Simulation summary

| Formula | Symmetry | System | observed | Functional | Remark | Result |
|---|---|---|---|---|---|---|
| LaNiNb2O7Cl | P4/mmm | - | - | PET-OMat-S (machine-learned potential) | - | min. optical phonon freq. at Γ (imag. as negative) -90.58 1/cm |
| L12 TiRh3 | - | - | - | DFT-LDA | doubtful: the k-mesh, or the interpolation on it, may be too coarse | electronic density of states near the Fermi level (within about 0.2 eV) 0.957 states/eV per atom |
| ScTaNb | P3m1 | - | - | DFT (PBEsol) | - | single-crystal elastic constant C13 85.58 GPa; single-crystal elastic constant C33 216.1 GPa; single-crystal elastic constant C44 40.59 GPa; Poisson's ratio ν_H in the Hill approximation 0.346; longitudinal wave speed c_L in a polycrystal 4.525 km/s; polycrystalline shear wave velocity 2.197 km/s |
| SbNSe | P2_1/c | biaxially strained by +1% in the (001) plane | - | rev-vdW-DF2 | - | unit cell dimension a 8.788 Å; cell parameter along the b axis 4.759 Å; c-axis length 9.126 Å; density 3.784 g/cm3; ⟨d_NN⟩ 2.095 Å; shortest N–X distance (X in the first shell) 1.113 Å |
| Co3In2 | P-3m1 | - | - | PET-OMat-S (machine-learned potential) | - | min. optical phonon freq. at Γ (imag. as negative) 105.3 1/cm |
| SrLi2S2 | I4_1/amd | - | - | SevenNet-0+D3(BJ) (machine-learned potential) | - | min. optical phonon freq. at Γ (imag. as negative) -133.3 1/cm |
| In2Te3 | Cmc2_1 | biaxially strained by +1% in the (001) plane | unstrained In2Te3 (F-43m): smallest direct gap = 1.14 eV (298 K) | BEEF-vdW | - | calculated minimum vertical band gap 0.277 eV |
| Hg2Cd6S7Se | P3m1 | biaxially strained by +2% in the (11-20) plane | - | DFT (PBEsol) | doubtful: the gap is so narrow that the bands may be crossed or inverted | calculated minimum vertical band gap 0.075 eV |
| La6SnPb2 | Amm2 | on the lattice of La6GePb2 | - | vdW-DF3-opt2 | - | electronic density of states near the Fermi level (within about 0.2 eV) 1.011 states/eV per atom |
| Ir2AgCuAl6 | P3m1 | - | - | MACE-MPA-0 (machine-learned potential) | - | B_0 125 GPa |
| InGa5P2Sb4 | P3m1 | biaxially strained by -0.75% in the (0001) plane | - | r2SCAN meta-GGA | - | unit cell dimension a 4.181 Å; c-axis length 21.05 Å; density 5.276 g/cm3; ⟨d_NN⟩ 2.532 Å; shortest P–X distance (X in the first shell) 2.370 Å; longest P–X distance (X = first-shell neighbor) 2.512 Å |
| MnNb2S4Se2 | P3m1 | alternating spin-up and spin-down (10-10) planes | - | rVV10 | doubtful | electron spin polarization in an energy window around E_F -2.53 % |
| K2Ti4O9 | C2/m | - | - | HSE06 hybrid DFT | doubtful | conduction-band effective mass 2.39 m_0 |
| NaCaLuF6 | P3 | - | - | HSE06 hybrid DFT | - | calculated minimum vertical band gap 9.812 eV |
| LuAg7O12 | Im-3 | - | - | r2SCAN meta-GGA | - | density 7.852 g/cm3; ⟨d_NN⟩ 2.085 Å; unit cell dimension a 7.800 Å; average nearest-neighbor distance at the 12-coordinate Lu site 2.631 Å |
| Nb3Si5C8 | P3m1 | at 3 GPa | - | optPBE-vdW | - | electronic density of states near the Fermi level (within about 0.4 eV) 0.366 states/eV per atom |
| USbAsO6 | - | sheet, +3% biaxial strain in its plane | - | vdW-DF-cx | - | calculated band gap 1.96 eV |
| epsilon-Au3In | - | biaxially strained by +0.75% in the (001) plane | - | DFT (PBEsol) | - | electronic density of states near the Fermi level (within about 0.2 eV) 0.316 states/eV per atom; direction-averaged in-plane stress σ_ip (positive for tension) 1.056 GPa |
| wurtzite-kesterite Cu2ZnSiS4 | - | -1% axial strain in the [100] direction | unstrained Cu2ZnSiS4 (α, orthorhombic): band gap = 3.04 eV | revPBE0 | - | calculated band gap 3.91 eV |
| MnFePtNi | P4mm | at 6 GPa | - | PET-OMat-S (machine-learned potential) | not the ground state | cell volume per atom 12.9 Å3/atom |
| BaPd2Al5 | Immm | - | - | mBEEF | - | electronic density of states near the Fermi level (within about 0.2 eV) 0.323 states/eV per atom |
| Rb2TaNbO6 | Imm2 | +2.25% shear deformation between [010] and [100] | - | WC | - | calculated band gap 2.36 eV |
| tetragonal Nb5Ge3 | - | at a pressure of 10 GPa | - | BEEF-vdW | - | electronic density of states near the Fermi level (within about 0.4 eV) 0.438 states/eV per atom |
| YAg2Ga2 | I4/mmm | fixed YAg2Si2 cell | - | DFT-LDA | - | electronic density of states near the Fermi level (within about 0.2 eV) 0.569 states/eV per atom |